DFT results

## monoclinic HfO2 [P21/c], Sc on Hf's site next to W on Hf's site, charge 0, spin 1/2, about C1 symmetry
DD-PBE0 on HSE06 geometries results
total hafnium spin population: 0.03 electrons
total oxygen spin population: 0.21 electrons
total scandium spin population: 0.00 electrons
total tungsten spin population: 0.76 electrons